Computed values

compound, case, theory, remark, result
"amorphous mixed oxide of indium, gallium and zinc in the atomic proportions 1:4:1", "Ga atom (bonded to 4 O; to 5 O without the defect; 3.84 Å from the defect) at interstitial H (charge -1; as a hydroxyl; nearest metals Zn at 2.4 Å, Ga at 2.5 Å, In at 2.6 Å, Zn at 2.7 Å and Zn at 2.7 Å)", HSE06 on r2SCAN geometries, "such values missed their lab check; a learned potential made the glass; it may ionize in a larger cell; metals trap two of the electrons, and in HSE06 such forms are almost never as stable as charge +1", quadrupole interaction constant C_Q of the ⁷¹Ga nucleus 22.5 MHz
amorphous Ga-Zn-O with Ga:Zn = 5:1, "Ga atom (bonded to 4 O; 3.33 Å from the defect) at an O vacancy holding one H (charge -1; as H on metal; the missing O was bonded to 2 Ga and 1 Zn; nearest metals Ga at 1.4 Å, Ga at 1.8 Å, Zn at 2.8 Å, Ga at 3.2 Å and Ga at 3.3 Å)", r²SCAN, "such values missed their lab check; a learned potential made the glass; metals trap two of the electrons; the sign means little, as η is near 1", quadrupole interaction constant C_Q of the ⁷¹Ga nucleus -17.3 MHz; EFG tensor asymmetry 0.98